Calculations on rhombohedral boron nitride with r2SCAN+rVV10 (remark: doubtful) yield a c-axis phonon thermal conductivity κ_ph at room temperature of 7.909 W m⁻¹ K⁻¹. In the lab, BN (hexagonal (α-BN), P63/mmc) shows a thermal conductivity of 2.9 W/(m K) (along c). Calculations on NiTi2 (space group I4/mcm, tetragonal) (lattice fixed to that of Hf2Ni) with DFT (LDA) yield an electronic density of states near the Fermi level (within about 0.2 eV) of 1.895 states/eV per atom.